DFT results

NbSiC2 (P63mc, No. 186), (10-10)-oriented surface, d_slab = 13.7 Å; DFT (LDA); work function 4.0 eV
RuNiSi4 (R-3m, No. 166), (11-20)-oriented surface, d_slab = 7.7 Å; DFT-PBEsol; work function 4.8 eV
HfSiSe (hafnium silicon selenide) (P4/nmm, No. 129), (100)-oriented surface, d_slab = 8.9 Å; DFT-PBEsol; work function 4.7 eV
NbSSe (R3m, No. 160), 2D sheet, 1L; PBE+D3(BJ) (remark: doubtful); work function 5.8 eV
VMoC (I-4m2, No. 119), (100)-oriented surface, d_slab = 6.2 Å; DFT (r2SCAN); work function 4.4 eV
TaNiAl2 (I-4m2, No. 119), (100)-oriented surface, d_slab = 9.4 Å; WC; work function 4.3 eV
TiPtCuAl3 (Amm2, No. 38), (010)-oriented surface, d_slab = 5.5 Å; DFT (r2SCAN); work function 4.2 eV
WP2 (Cmc21), (010) surface, 11.2 Å film; DFT-PBE; work function 4.9 eV
CuSn4 (Ccce), (110) surface, 8.3 Å film; r2SCAN+SOC; work function 4.2 eV
VF2 (P42/mnm), (001) surface, 8.2 Å film; DFT-PBE; work function 2.6 eV
SrLaGe4 (P6/mmm), (11-20) surface, 8.7 Å film; DFT (LDA); work function 3.7 eV
TiNiGe (Pnma, No. 62), (100)-oriented surface, d_slab = 12.2 Å; revTPSS; work function 2.8 eV
RuIr (P4/mmm, No. 123), (110)-oriented surface, d_slab = 7.7 Å; DFT (LDA); work function 5.6 eV
FeCo5 (P-6m2, No. 187), (11-20)-oriented surface, d_slab = 6.1 Å; DFT (r2SCAN); work function 4.4 eV
Cu2WP2Cl2 (Fmm2, No. 42), 2D sheet, 3 layers thick; PBE+D3(BJ) (remark: doubtful); work function 3.9 eV
Ti2CN (R-3m, No. 166), (11-20)-oriented surface, d_slab = 9.1 Å; DFT-PBE; work function 3.6 eV
InGaN2 (R-3m, No. 166), (11-20)-oriented surface, d_slab = 9.4 Å; optB88-vdW; work function 5.0 eV
IrCoSi2 (P21), (001) surface, 9.2 Å film; revPBE; work function 4.5 eV
RuCoSi2, slab cut parallel to the (001) plane, roughly 9 Å in thickness, outermost Ru sites occupied by Ni; DFT-PBEsol; work function 4.7 eV
NiAl6 (R-3m, No. 166), (11-20)-oriented surface, d_slab = 7.0 Å; DFT (LDA); work function 4.2 eV
Ga2TeSe, Sb_Te in a sheet, +0.5% in-plane biaxial strain, 25% Sb doping; WC (remark: doubtful); work function 5.6 eV
4H hexagonal elemental silver, (0001)-oriented surface, d_slab = 11.7 Å; PBE+D4 (remark: doubtful: the k-mesh, or the interpolation on it, may be too coarse); work function 4.5 eV [experimental value: Ag (phase not stated): work function 4.23 eV (average of widely scattered measurements)]
Ni2GeSi (Pmc21, No. 26), (010)-oriented surface, d_slab = 11.2 Å; DFT-PBE; work function 4.4 eV
NiFe, slab cut parallel to the (001) plane, t_film ≈ 9 Å, surface ∥ parent {10-10}_hex, Ru replacing the outermost Fe; DFT (r2SCAN); work function 4.6 eV